First-principles data

rev-vdW-DF2//r2SCAN+rVV10 gives the reaction Ru(EtCp)2 → C14H17Ru* + H* (by C-H scission, on the surface's metal atoms; Ru(EtCp)2 = bis(ethylcyclopentadienyl)ruthenium) at a full inhibitor layer of 1-octanethiol (bound by OctSH → C8H17S* + ½ H2; 5.6 per nm²) on bare TiN(100) (1.78 nm² cell) (remark: not checked against measurements; from a constrained structure, not a true saddle) a transition-state energy (relative to the separated reactants) of 6.89 eV and a shift of the transition-state energy by the inhibitor (inhibited less uninhibited surface, each at its best site) of 6.40 eV.
r2SCAN+rVV10 predicts that the reaction O-[C3H9Si]* + Ni(dmap)2 → O-Ni(dmap)* + [C3H9Si]dmap (Ni(dmap)2 = bis(1-dimethylamino-2-propoxo)nickel) at a full inhibitor layer of (dimethylamino)trimethylsilane (bound by SiMe3(NMe2) + H* → SiC3H9* + C2H7N; 2.8 per nm²) on amorphous SiO2 with 4.1 OH/nm² (surface cell area 1.45 nm²) (remark: not checked against measurements; a higher saddle may lie on the way; one patch of a glass that a learned potential made; the slab has a lower form) has a transition-state energy (relative to the separated reactants) of 2.03 eV.
transition-state theory on ωB97M-V//r2SCAN+rVV10 predicts that the reaction [C9H21NO3Si]H* + Hf(NMe2)4 → [C9H21NO3Si]Hf(NMe2)3* + HNMe2 (Hf(NMe2)4 = tetrakis(dimethylamido)hafnium) at a full inhibitor layer of (3-aminopropyl)triethoxysilane (bound by APTES → SiC9H22NO3* + H*; 1.7 per nm²), less one molecule per cell, on a-Si3N4 with an areal density of 4.3 per nm² for NH2 and 4.3 per nm² for NH (1.16 nm² periodic slab, gas held at 10 Pa) (remark: not checked against measurements; its edge-sharing tetrahedra may be unusually reactive; one patch of a glass that a learned potential made; the slab has a lower form; with estimated vibrations) has a log10 of the net rate per site in s⁻¹, ignoring competing reactions (150 °C) of -14.3, a log10 of the net rate per site in s⁻¹, ignoring competing reactions (250 °C) of -13.1 and a log10 of the net rate per site in s⁻¹, ignoring competing reactions (350 °C) of -12.3.
transition-state theory on HSE06-D3(BJ)//r2SCAN+rVV10 gives the reaction F* + Hf(MeCp)2Me(OMe) → Me* + Hf(MeCp)2F(OMe) (Hf(MeCp)2Me(OMe) = methoxo(methyl)bis(methylcyclopentadienyl)hafnium) on amorphous HfO2 with 6.7 F per nm² (1.19 nm² cell, gas at 10 Pa) (remark: r2SCAN+rVV10 missed its lab check on sticking probabilities; a lower path may exist; one patch of a glass that a learned potential made; the slab has a lower form; with estimated vibrations) a log10 of the net rate per site in s⁻¹, ignoring competing reactions (150 °C) of -7.4, a log10 of the net rate per site in s⁻¹, ignoring competing reactions (250 °C) of -3.2, a log10 of the net rate per site in s⁻¹, ignoring competing reactions (350 °C) of -0.6 and a log10 of the net rate per site in s⁻¹, ignoring competing reactions (450 °C) of -0.4.
r2SCAN+rVV10 predicts that the reaction [C6H6N]H* + Ru(EtCp)2 → [C6H6N]Ru(EtCp)* + EtCpH (Ru(EtCp)2 = bis(ethylcyclopentadienyl)ruthenium) at a full inhibitor layer of aniline (bound by aniline → aniline*; 0.9 per nm²) on amorphous Al2O3 slab terminated by 7.2 F per nm² (surface cell area 1.11 nm²) (remark: an unconfirmed saddle; one patch of a glass that a learned potential made; the slab has a lower form) has a Bader charge of the reacting N atom at the transition state of -1.41 e, a Bader charge of the reacting H atom at the transition state of 0.10 e, a Bader charge of the reacting Ru atom at the transition state of 0.76 e and a Bader charge of the reacting C atom at the transition state of -0.05 e.
transition-state theory on rev-vdW-DF2//r2SCAN+rVV10 predicts that bis(ethylcyclopentadienyl)ruthenium adsorbed on a full inhibitor layer of (diethylamino)trimethylsilane (bound by SiMe3(NEt2) → SiC7H18N* + ½ H2; 1.9 per nm²) on bare Ru(0001) (1.57 nm² cell, gas at 10 Pa) (remark: not checked against measurements; with estimated vibrations) has a log10 of the equilibrium fractional coverage by the intact molecule, ignoring reactions (250 °C) of -9.9.
transition-state theory on optB88-vdW//r2SCAN+rVV10 gives the reaction [C6H6N]* + Hf(MeCp)2Me2 → Me* + [C6H6N]Hf(MeCp)2Me (Hf(MeCp)2Me2 = dimethylbis(methylcyclopentadienyl)hafnium) at a full inhibitor layer of aniline (bound by aniline → C6H6N* + ½ H2; 5.4 per nm²) on bare Cu(111) surface (1.48 nm² periodic slab, gas held at 10 Pa) (remark: not checked against measurements; a surface atom is drawn up, over an unknown barrier; an inhibitor lifts off the surface, over an unknown barrier; an unconfirmed saddle; with estimated vibrations) a Arrhenius activation energy of the reaction from the adsorbed state (250 °C) of 1.51 eV, a log10 of the rate constant of the reaction from the adsorbed state in s⁻¹ (250 °C) of -2.3, a log10 of the reverse rate constant in s⁻¹ (250 °C) of 7.6 and a log10 of the reaction probability per collision (250 °C) of -17.2.
transition-state theory on HSE06-D3(BJ)//r2SCAN+rVV10 predicts that the reaction N-H* + Hf(NMe2)4 → N-Hf(NMe2)3* + HNMe2 (Hf(NMe2)4 = tetrakis(dimethylamido)hafnium) at a full inhibitor layer of butanethiol (bound by BuSH + NH2* → C4H9S* + NH3; 3.4 per nm²), less one molecule per cell, on 2×1 reconstruction of Si(100) with one NH2 and one H coadsorbed on each dimer and NH2 at the same end of every dimer in a row (1.18 nm² periodic slab, gas held at 10 Pa) (remark: not checked against measurements; an unconfirmed saddle; the separated products may be too high; with estimated vibrations) has a log10 of the net rate per site in s⁻¹, ignoring competing reactions (150 °C) of -7.7, a log10 of the net rate per site in s⁻¹, ignoring competing reactions (250 °C) of -7.5 and a log10 of the net rate per site in s⁻¹, ignoring competing reactions (350 °C) of -7.3.
r2SCAN+rVV10 predicts that the reaction TaCl5 → TaCl4* + Cl* at a full inhibitor layer of aniline (bound by aniline → C6H6N* + ½ H2; 2.7 per nm²) on bare W(110) (1.48 nm² cell) (remark: not checked against measurements; an unconfirmed saddle) has a transition-state energy (relative to the separated reactants) of -1.23 eV, an activation barrier (from the adsorbed state) of 0.09 eV and a shift of the transition-state energy by the inhibitor (inhibited less uninhibited surface, each at its best site) of 3.27 eV.
transition-state theory on HSE06-D3(BJ)//r2SCAN+rVV10 predicts that the reaction SiMe3(NMe2) → SiMe3* + NMe2* (SiMe3(NMe2) = (dimethylamino)trimethylsilane) on amorphous Ta2O5 with 4.7 OH/nm² (1.27 nm² periodic slab, gas held at 10 Pa) (remark: r2SCAN+rVV10 missed its lab check on sticking probabilities; one patch of a glass that a learned potential made; the slab has a lower form; with estimated vibrations) has a log10 of the rate constant of the reaction from the adsorbed state in s⁻¹ (250 °C) of 3.4.
optB88-vdW//r2SCAN+rVV10 gives the reaction O-H* + Mo(PhEt)2 → O-Mo(PhEt)(PhEt·H)* (Mo(PhEt)2 = bis(ethylbenzene)molybdenum) on amorphous Si2N2O with 1.7 NH2, 3.4 OH and 3.4 NH per nm² (1.18 nm² cell) (remark: r2SCAN+rVV10 missed its lab check on barriers; a higher saddle may lie on the way; a lower path may exist; an unconfirmed saddle; its edge-sharing tetrahedra may be unusually reactive; one patch of a glass that a learned potential made; the slab has a lower form) an activation barrier (from the adsorbed state) of 1.33 eV and a transition-state energy (relative to the separated reactants) of 0.19 eV.
transition-state theory on optB88-vdW//r2SCAN+rVV10 gives the reaction Hf(NMe2)4 → C8H23HfN4* + H* (by C-H scission; Hf(NMe2)4 = tetrakis(dimethylamido)hafnium) on bare Ta(110) surface (1.23 nm² periodic slab, gas held at 10 Pa) (remark: r2SCAN+rVV10 missed its lab check on sticking probabilities) a log10 of the net rate per site in s⁻¹, ignoring competing reactions (150 °C) of 4.1, a log10 of the net rate per site in s⁻¹, ignoring competing reactions (250 °C) of 4.1, a log10 of the net rate per site in s⁻¹, ignoring competing reactions (350 °C) of 4.0 and a log10 of the net rate per site in s⁻¹, ignoring competing reactions (450 °C) of 4.0.
transition-state theory on HSE06-D3(BJ)//r2SCAN+rVV10 gives the reaction O-[C6H11]* + Hf(NMe2)4 → O-Hf(NMe2)3* + [C6H11]NMe2 (Hf(NMe2)4 = tetrakis(dimethylamido)hafnium) at a full inhibitor layer of 3-hexyne (bound by hexyne + H* → C6H11*; 2.7 per nm²), less one molecule per cell, on amorphous MoO3 slab with a surface OH density of 4.1 per nm², modeling the native oxide on molybdenum (1.46 nm² periodic slab, gas held at 10 Pa) (remark: not checked against measurements; from a constrained structure, not a true saddle; its electronic state is in doubt; one patch of a glass that a learned potential made; with estimated vibrations) a log10 of the rate constant of the reaction from the adsorbed state in s⁻¹ (250 °C) of 3.8.
ωB97M-V//r2SCAN+rVV10 gives the reaction [C4H9S]* + HfCl4 → Cl* + [C4H9S]HfCl3 at a full inhibitor layer of butanethiol (bound by BuSH + OH* → C4H9S* + H2O; 5.8 per nm²) on OH-terminated hexagonal La2O3(0001) at a coverage of 10.0 OH nm⁻² (surface cell area 1.20 nm²) (remark: not checked against measurements; other bonds change too; the slab has a lower form; the surface has many forms, and lower ones may exist) a reaction energy (from the separated reactants to the adsorbed products) of 1.62 eV and a reaction energy (from the separated reactants to the separated products) of 0.25 eV.
r2SCAN+rVV10 predicts that the reaction HfCp(NMe2)3 → C11H22HfN3* + H* (by C-H scission, on the surface's metal atoms; HfCp(NMe2)3 = (cyclopentadienyl)tris(dimethylamido)hafnium) on (2×1)-O/Mo(110) with 1/2 ML of O at 3-fold sites (surface cell area 1.12 nm²) (remark: other bonds change too) has a C-H distance at the transition state (a bond that the reaction breaks) of 1.53 Å and a lower bound on the transition state's imaginary frequency of 621 cm-1.
transition-state theory on HSE06-D3(BJ)//r2SCAN+rVV10 predicts that the reaction O-H* + Ru(cymene)(chd) → O-Ru(cymene)(chd·H)* (Ru(cymene)(chd) = (1,3-cyclohexadiene)(p-cymene)ruthenium) on wz-CoO(0001) with 5.7 bridging OH nm⁻², as a model of the native oxide on cobalt (1.40 nm² periodic slab, gas held at 10 Pa) (remark: r2SCAN+rVV10 missed its lab check on sticking probabilities; a lower path may exist) has a log10 of the rate constant of the reaction from the adsorbed state in s⁻¹ (250 °C) of -3.3.